Computed values

InGaZnO4 (amorphous, quench rate = 270 K/ps), O atom (bonded to 1 In, 2 Ga and 1 Zn; to 1 In and 2 Ga without the defect; 3.03 Å from the defect) at an O vacancy (charge 0; the missing O was bonded to 1 In and 2 Ga; nearest metals Ga at 1.4 Å, Ga at 1.5 Å, In at 2.3 Å, In at 3.3 Å and In at 3.7 Å) / r²SCAN (remark: not checked against measurements; a learned potential made the glass; includes a lasting rearrangement of the glass; with the core hole its sign may differ) / initial-state O 1s binding-energy shift (relative to its element's mean in the defect-free film): 0.60 eV / initial-state O 1s binding-energy shift (relative to the same atom without the defect): 0.26 eV
the reaction Ta(NH3)F* → Ta(NH3)* + F* on N-terminated ε-TaN(10-11) / harmonic transition-state theory on rev-vdW-DF2 (remark: this method missed its lab check on barriers) / log10 of the forward rate constant in s⁻¹ (200 °C): 1.8 / log10 of the forward rate constant in s⁻¹ (300 °C): 3.7 / log10 of the forward rate constant in s⁻¹ (400 °C): 5.0 / log10 of the backward rate constant in s⁻¹ (300 °C, per site at unit coverages): 5.3
Si2H6 adsorption complex on an isolated two-dimensional MoS2 single layer, undissociated, 0.72 molecules/nm² / ωB97M-V//r²SCAN+rVV10 (remark: not checked against measurements) / adsorption energy (negative if bound): -0.38 eV
gas-phase dissociative electron attachment e⁻ + GaMe2(StBu) → GaMe(StBu) + CH3⁻ / B2GP-PLYP-D3(BJ)//ωB97X-D3(BJ) (remark: not checked against measurements) / thermochemical threshold energy at 0 K: 3.13 eV
CH3CCH3 on the Al-terminated (110) surface of Al3Ti / rev-vdW-DF2 (remark: this method missed its lab check) / formation energy (against CH4(g) and H2(g)): 2.35 eV
bare Si(100), with buckled dimers (p(2×2)), C atom (bonded to O and Mo; C-O 1.14 Å, C-Mo 2.11 Å; one of 2 alike) of intact adsorbed Mo(CO)6, coverage 0.85 per nm² / r²SCAN on r²SCAN+rVV10 geometries (remark: at best metastable, as a reacted form is lower) / Bader charge of C (ground state): 0.96 e / range of the initial-state C 1s shifts over the like atoms (highest less lowest): 0.12 eV
substrate-free HfO2 film 8 cation layers thick, cut parallel to the (010) plane of the monoclinic P21/c crystal, clean slab / LDA on r²SCAN+rVV10 geometries (remark: not checked against measurements) / surface energy (mean of both faces): 1.8 J/m² / energy relative to the bulk monoclinic (P21/c) phase: 359.8 meV per cation / magnitude of the difference between its faces' vacuum levels: 0.00 eV
amorphous WO3 surface bearing 4.1 OH groups per square nanometer, a model of the native oxide on W metal, reaction Ru(dmpd)2 → C14H21Ru* + H* (by C-H scission; Ru(dmpd)2 = bis(2,4-dimethylpentadienyl)ruthenium), slab cell with a surface area of 1.46 nm² / r²SCAN+rVV10 (remark: this method missed its lab check on barriers; a higher saddle may lie on the way; an unconfirmed saddle; one patch of a glass that a learned potential made) / activation barrier (from the adsorbed state): 2.02 eV / transition-state energy (relative to the separated reactants): 0.81 eV
CCHCCHC on the (0001) surface of cobalt / rev-vdW-DF2 / shortest bond from adsorbate C to surface Co: 1.86 Å / longest C-C bond length within the adsorbate: 1.45 Å / C-H bond length within the adsorbate: 1.10 Å
In-Ga-Zn oxide (amorphous, 3:1:1 metal atomic ratio), In atom (bonded to 5 O at 2.03 to 2.56 Å), defect-free quenched configuration #2 / r²SCAN (remark: such values missed their lab check, which had only other elements; a learned potential made the glass) / quadrupole coupling C_Q of ¹¹⁵In: -271 MHz / field-gradient asymmetry η: 0.24
H-transfer step from adsorbed CCHCCHCHO to the Ru(0001) surface, CCHCCHCHO* → CCHCCHCO* + H* / harmonic transition-state theory on RPBE//rev-vdW-DF2 / log10 of the forward rate constant in s⁻¹ (200 °C): 11.8 / log10 of the forward rate constant in s⁻¹ (300 °C): 12.0 / log10 of the forward rate constant in s⁻¹ (400 °C): 12.1 / log10 of the backward rate constant in s⁻¹ (300 °C, per site at unit coverages): 8.5
tetragonal SrTiO3 (I4/mcm), Mg on Ti's site, charge -2, atom: O with 1 Ti at 1.84 Å, 1 Mg at 2.03 Å and 4 Sr at 2.60 to 2.87 Å, 2.0 Å from the defect / HSE06 ΔSCF on r²SCAN geometries (remark: such values missed their lab check) / core-level O 1s binding-energy shift (relative to the same site in the perfect crystal): -0.24 eV / core-level O 1s binding-energy shift (relative to the mean over O's sites in the perfect crystal): -0.24 eV
In-Ga-Zn oxide (amorphous, 2:1:2 metal atomic ratio), O atom (bonded to 2 In and 2 Zn at 2.02 to 2.25 Å), defect-free quenched configuration #2 / r²SCAN with semicore states (remark: such values missed their lab check; a learned potential made the glass; the sign means little, as η is near 1) / quadrupole coupling C_Q of ¹⁷O: -2.41 MHz
reaction OH* → H* + O* on Si-terminated tetragonal MoSi2(112) precovered with 14.5 O per nm², lateral cell area: 1.24 nm² / r²SCAN+rVV10//rev-vdW-DF2 (remark: the same calculation in rev-vdW-DF2 missed its lab check on clean surfaces' barriers; the surface itself rearranges; the layer has a lower arrangement that the search missed; counts from the reactant's rearranged layer; the top may be too high, as its layer is in a higher form than the reactant's; may include a further rebuilding of the surface) / reverse activation barrier from the separately adsorbed products: 1.47 eV
As + Hf system (two neutral atoms in free space), lowest state found, referenced to the free atoms / scalar-relativistic Hartree-Fock (remark: not checked against measurements; lacks spin-orbit coupling, which matters here) / interaction energy (1 Å apart): 187.3 eV / interaction energy (1.1 Å apart): 120.3 eV / interaction energy (1.2 Å apart): 78.28 eV / interaction energy (1.3 Å apart): 51.89 eV / interaction energy (1.4 Å apart): 34.50 eV / interaction energy (1.5 Å apart): 22.88 eV
chlorine-covered silicon (001)-2×1 surface with its in-plane lattice parameter changed by +3.0%, reaction Ge (second layer) + Si (top layer) → Ge (top layer) + Si (second layer) (direct exchange between the top two layers; the two bonded atoms swap places directly, with no adatom or vacancy to help), lateral cell area of 2.51 nm² / HSE06-D3(BJ)//r²SCAN+rVV10 (remark: not checked against measurements) / reaction energy: 0.34 eV